First-principles data

Ga DB backed by three N atoms near the Al0.25Ga0.75N(0001)/Al2O3 interface, 0.9 Å into the Al0.25Ga0.75N from interface 1, the Ga face, (0001), of Al0.25Ga0.75N against Al2O3, total charge 0, reaction: among the atoms of Ga-F + H2O, a step that breaks Ga-F, O-Al, Al-F and O-H and forms O-H, Al-O and Al-F | HSE06 (remark: one path at one site in one model; a more direct path may be much lower; the reactants have a lower arrangement; not checked against measurements) | energy barrier from the initial state to the transition state 0.85 eV
a Ge dangling bond (backed by three Ge) near the interface of HfO2 on Ge(001), 0.6 Å into the Ge from interface 1, the upper (001) face of Ge against HfO2, total charge 0, reaction: Ge• + H2O → Ge-OH + H | RPBE (remark: one path at one site in one model; the released atom ends up bonded, not free; not checked against measurements) | energy barrier from the initial state to the transition state 0.63 eV | energy of the transition state relative to the final state 0.08 eV | reaction energy (negative = exothermic) 0.55 eV
O vacancy near the a-HfO2/monolayer-WSe2 interface, 6.3 Å into the amorphous HfO2 from interface 1, total charge 0, reaction: among the atoms of the O vacancy + H2, a step that breaks Hf-O, Hf-O, Hf-O and Hf-H and forms Hf-H and Hf-O | HSE06+D3(BJ) (remark: one path at one site in one model; a more direct path may be much lower; the start differs between HSE06 and r2SCAN; not checked against measurements) | energy barrier from the initial state to the transition state 0.21 eV
an O vacancy near the interface of HfO2 on GaN(0001), 3.0 Å into the amorphous HfO2 from interface 1, the Ga face, (0001), of GaN against HfO2, total charge +1, reaction: H in the O vacancy → the vacancy + H on a nearby anion | HISS (remark: one path at one site in one model; not checked against measurements) | energy barrier from the initial state to the transition state 3.18 eV
V_O defect in the interface region of a-La2O3 on a-HfO2, 5.4 Å into the amorphous HfO2 from interface 1, total charge +1, reaction: H in the O vacancy → the vacancy + H on a nearby anion | HISS (remark: one path at one site in one model; a higher saddle may be missing; not checked against measurements) | energy barrier from the initial state to the transition state 3.54 eV | energy of the transition state relative to the final state 0.78 eV
Si dangling bond backed by two Si and one Ge near the interface of the HfO2/SiO2 stack on Si0.75Ge0.25(001) strained to Si, 0.4 Å into the Si0.75Ge0.25 from interface 1, the upper (001) face of Si0.75Ge0.25 against SiO2, total charge 0, reaction: Si-H + H′2 → Si-H′ + HH′ | HSE06 (remark: one path at one site in one model; more than one step, with one saddle converged; this method missed its lab check) | energy barrier from the initial state to the transition state 2.80 eV | energy of the transition state relative to the final state 2.45 eV
a regular In-O bond near the interface of Al2O3 on In-terminated InP(001), 0.5 Å into the amorphous Al2O3 from interface 1, the upper cation-terminated (001) face of InP against Al2O3, total charge 0, reaction: In-O + H2 → In-H + H-O | HISS (remark: one path at one site in one model; the bonds that change differ from those named; may include a change elsewhere in the stack; not checked against measurements) | energy barrier from the initial state to the transition state 0.36 eV
•Si≡C3 defect near the Al2O3/4H-SiC(0001) interface, 0.8 Å into the 4H-SiC from interface 1, the Si face, (0001), of 4H-SiC against Al2O3, total charge 0, reaction: Si• + HCl → Si-Cl + H | r2SCAN+rVV10 (remark: one path at one site in one model; the start was held apart, and is no minimum; a doubtful saddle; no saddle lies above both ends; not checked against measurements) | energy barrier from the initial state to the transition state 0.00 eV